{"formula": "MgZnSi₂N₄", "sg": "Pc, monoclinic", "case": "neutral N-site vacancy (site 4 of 4), cell size N_atoms = 32", "xc": "GGA-PBE", "calculated maximum gap around the Fermi energy [eV]": 1.678, "calculated E_LUMO − E_HOMO [eV]": 0.370}
{"formula": "ScSbTe₃", "case": "Sc-site Pb in a sheet, 1 in every 4 substituted", "xc": "HSE", "calculated maximum gap around the Fermi energy [eV]": 0.908, "calculated E_LUMO − E_HOMO [eV]": 0.000}
{"formula": "Al₃GaP₄", "sg": "P-43m, cubic", "case": "Ga-site Ge, 1 in every 4 substituted", "xc": "HSE", "calculated maximum gap around the Fermi energy [eV]": 1.901, "calculated E_LUMO − E_HOMO [eV]": 0.000}
{"formula": "WMoTe₄", "sg": "P-6m2, hexagonal", "case": "neutral Te-site vacancy (next to 3 W), cell size N_atoms = 24", "xc": "HSE06@PBE", "remark": "doubtful: the step to a band edge, which was taken from another method's bands, may not hold here", "calculated maximum gap around the Fermi energy [eV]": 0.684, "calculated E_LUMO − E_HOMO [eV]": 0.684}